Calculated properties

polar orthorhombic (Pca21) HfO$_{2}$ with Lu on 6.25% of the cation sites and compensating vacancies on 1.56% of the O sites ((111) film at -2% biaxial strain, one quasi-random Hf30Lu2O63 cell, uniform polarization reversal with the polar and spacer layers swapping roles) was studied in r2SCAN+rVV10 (remark: this method missed its lab check; real films switch at far lower fields), where its theoretical intrinsic coercivity from the steepest slope of the polarization-reversal path, forward equals 12.9 MV/cm and its intrinsic E$_{c}$ from the steepest slope of the path (backward) equals 11.7 MV/cm.
Within optB88-vdW//rev-vdW-DF2, SiF$_{2}$N(CH$_{3}$)$_{2}$* → SiFN(CH$_{3}$)$_{2}$* + F* on the Si/Ti-terminated C54-TiSi$_{2}$(131) surface (lattice parameters a < b < c) (remark: the same calculation in rev-vdW-DF2 missed its lab check) is found to have an activation energy (E$_{a}$) relative to the adsorbed reactant state of 0.06 eV.
An O atom (neighbours Ga at 1.88 Å (which has 4 O), Zn at 2.01 Å (4 O), Zn at 2.02 Å (4 O), Zn at 2.14 Å (4 O)) in low-density non-crystalline InGaZnO$_{4}$ (mass density 5.24 g/cm³) (defect-free, quenched sample 8, 1 eV broadening, energy scale calibrated to ZnO's measured peak) was studied in r2SCAN with a full core hole (remark: such values missed their lab check; a learned potential made the glass), where its O K-edge absorption onset at a cross section of 0.25 Mb equals 532.58 eV, its centre of gravity of the oxygen K-edge X-ray absorption spectrum over 528–548 eV equals 538.42 eV, its E$_{peak}$ (O K-edge XAS, peak 1 of 3) equals 534.7 eV, its E$_{peak}$ (O K-edge XAS, 2nd of 3 peaks) equals 536.0 eV and its photon energy at the 3rd of 3 O K-edge absorption maxima equals 545.1 eV.
surface-bound Mo(NH$_{3}$)P(PF$_{3}$)$_{4}$ on (001)-oriented, Mo/N-terminated beta-phase Mo$_{2}$N was studied in optB88-vdW//rev-vdW-DF2 (remark: the same calculation in rev-vdW-DF2 missed its lab check), where its reaction energy of formation from solid molybdenum and the gases HF, PH$_{3}$, NH$_{3}$ and H$_{2}$ equals -12.84 eV.
Within ωB97M-V/SMD//B3LYP-D4, Ge–Si bond cleavage in GeH$_{2}$(OH)-SiH$_{3}$ (a cluster model of SiGe) by aqueous F⁻ in the presence of NH$_{4}$⁺ (3 further explicit waters, etchant at 1 mol/L, its parts already together, associative path) (remark: this method missed its lab check; ωB97M-V's barriers for Ge and SiGe are far above those from measured etch rates) is found to have a contribution of the gas-phase electronic energy to Δ‡G at T = 25 °C of 113.5 kJ mol⁻¹, a continuum solvation component of the Gibbs free energy barrier at 25 °C of -22.0 kJ mol⁻¹, a ZPE part of the Gibbs barrier (25 °C) of -7.3 kJ mol⁻¹, a thermal enthalpy contribution to the Gibbs free energy of activation at 25 °C of 0.5 kJ mol⁻¹ and an entropic contribution (−TΔS‡) to the Gibbs free energy of activation at 25 °C of 50.3 kJ mol⁻¹.
Within transition-state theory with Eckart tunneling on PW6B95-D3(BJ)//ωB97X-D3(BJ), the gas-phase ligand exchange Ti(N(CH3)2)3Cp + AlH3 → TiH(N(CH3)2)3 + AlH2Cp (remark: not checked against measurements) is found to have a log10(k$_{∞}$/cm³ molecule⁻¹ s⁻¹) at 100 °C of -15.7, a log10(k$_{∞}$/cm³ molecule⁻¹ s⁻¹) at 200 °C of -14.8, a log10(k$_{∞}$/cm³ molecule⁻¹ s⁻¹) at 300 °C of -14.6 and a log10(k$_{∞}$/cm³ molecule⁻¹ s⁻¹) at 400 °C of -14.5.
chlorine-doped 2H-MoSe$_{2}$ (P63/mmc) at a doping level of 3.2×10²⁰ atoms/cm³ (1% Se-site substitution) (bulk layered crystal, periodic array of neutral dopants, at the undoped r2SCAN+rVV10 lattice, site symmetry 3m) was studied in r2SCAN on r2SCAN+rVV10 geometries (remark: not checked against measurements; another form is close in energy, and other methods may prefer it), where its spin-orbit correction to the Fermi energy measured from the conduction band minimum of the undoped host with rigid bands at the same electron density equals 0.000 eV.
wurtzite GaN alloyed with Sr and Ge at 4.17% and 4.17% of the cation sites, respectively (stress-free, one quasi-random Ga44Sr2Ge2N48 cell, single domain) was studied in GGA-PBEsol (remark: the same calculation in r2SCAN+rVV10 missed its lab check), where its piezoelectric coefficient d$_{33}$ equals 3.0 pm/V, its piezoelectric coefficient d$_{31}$ equals -1.6 pm/V, its piezoelectric coefficient d$_{15}$ equals -3.8 pm/V and its effective d33,f of a film clamped by its substrate, along c equals 2.12 pm/V.